First-principles data

LAK on r2SCAN geometries gives an In atom (bonded to 6 O; 3.26 Å from the defect) at interstitial H (charge -1; as a hydroxyl; nearest metals Zn at 2.5 Å, In at 2.6 Å, In at 2.9 Å, In at 2.9 Å and In at 3.0 Å) in amorphous In-Zn oxide (In:Zn = 5:1) (remark: such values missed their lab check, which had only other elements; a learned potential made the glass; it may ionize in a larger cell; metals trap two of the electrons, and in HSE06 such forms are almost never as stable as charge +1) a ¹¹⁵In nuclear quadrupole coupling constant (C_Q) of -291 MHz.
DFT (r2SCAN) gives an In atom (bonded to 6 O; 2.93 Å from the defect) at an O vacancy holding two H (charge +2; as one H on metal and a hydroxyl; the missing O was bonded to 1 In and 2 Zn; nearest metals Zn at 1.7 Å, In at 2.1 Å, Zn at 2.5 Å, In at 3.4 Å and In at 3.5 Å) in amorphous indium zinc oxide with an atomic In:Zn ratio of 2:1 (remark: such values missed their lab check, which had only other elements; a learned potential made the glass) a ¹¹⁵In nuclear quadrupole coupling constant (C_Q) of -213 MHz and an asymmetry ηQ of the quadrupole coupling tensor of 0.19.
DFT (r2SCAN) predicts that an In atom (bonded to 5 O at 2.04 to 2.21 Å) in amorphous indium gallium oxide with an atomic In:Ga ratio of 3:1 (pristine, quenched model 8) (remark: such values missed their lab check, which had only other elements; a learned potential made the glass; the sign means little, as η is near 1) has a ¹¹⁵In nuclear quadrupole coupling constant (C_Q) of -188 MHz and an asymmetry ηQ of the quadrupole coupling tensor of 0.94.
LAK on r2SCAN geometries predicts that an In atom (bonded to 6 O; 3.75 Å from the defect) at interstitial H (charge +1; as a hydroxyl; nearest metals Ga at 2.5 Å, In at 2.6 Å, In at 2.8 Å, In at 3.1 Å and In at 3.3 Å) in amorphous In-Ga-Zn-O (In:Ga:Zn = 3:2:1) (remark: such values missed their lab check, which had only other elements; a learned potential made the glass) has a ¹¹⁵In nuclear quadrupole coupling constant (C_Q) of -243 MHz.
DFT (r2SCAN) gives an In atom (bonded to 6 O; 2.66 Å from the defect) at interstitial H (charge +1; as a hydroxyl; nearest metals Ga at 2.2 Å, Ga at 2.5 Å, In at 2.7 Å, In at 2.8 Å and Ga at 2.8 Å) in amorphous indium gallium oxide with an atomic In:Ga ratio of 2:1 (remark: such values missed their lab check, which had only other elements; a learned potential made the glass) a ¹¹⁵In nuclear quadrupole coupling constant (C_Q) of 219 MHz and an asymmetry ηQ of the quadrupole coupling tensor of 0.85.
LAK on r2SCAN geometries predicts that an In atom (bonded to 5 O; 3.56 Å from the defect) at an O vacancy (charge +2; the missing O was bonded to 4 In; nearest metals In at 2.5 Å, In at 2.5 Å, In at 2.5 Å, In at 2.7 Å and In at 3.5 Å) in amorphous In2O3 (remark: such values missed their lab check, which had only other elements; a learned potential made the glass) has a ¹¹⁵In nuclear quadrupole coupling constant (C_Q) of 242 MHz.
LAK on r2SCAN geometries gives an In atom (with a share of the trapped electrons; neighbours O at 2.11, 2.14, 2.16 and 2.24 Å; nearest metal In at 2.75 Å; 4.32 Å from the defect) at interstitial H (charge -1; as a hydroxyl; nearest metals Ga at 2.5 Å, In at 2.7 Å, Ga at 2.9 Å, In at 2.9 Å and Ga at 3.1 Å) in amorphous In-Ga-Zn-O (In:Ga:Zn = 2:3:1) (remark: such values missed their lab check, which had only other elements; a learned potential made the glass; metals trap two of the electrons, and in HSE06 such forms are almost never as stable as charge +1) a ¹¹⁵In nuclear quadrupole coupling constant (C_Q) of -133 MHz and an asymmetry ηQ of the quadrupole coupling tensor of 0.78.
LAK on r2SCAN geometries gives an In atom (bonded to 5 O; 3.16 Å from the defect) at an O vacancy (charge +2; the missing O was bonded to 3 In; nearest metals In at 2.4 Å, In at 2.5 Å, In at 3.0 Å, Zn at 3.1 Å and In at 3.2 Å) in amorphous In-Ga-Zn-O (In:Ga:Zn = 3:1:1) (remark: such values missed their lab check, which had only other elements; a learned potential made the glass) a ¹¹⁵In nuclear quadrupole coupling constant (C_Q) of -159 MHz.